DFT results

Compound; Symmetry; Method; Formation energy [eV/atom]
Pt3SeS5; P3m1; r2SCAN+D3(BJ); -0.50
MgZrAg; P4/nmm; PET-OMat-S (machine-learned potential); -0.15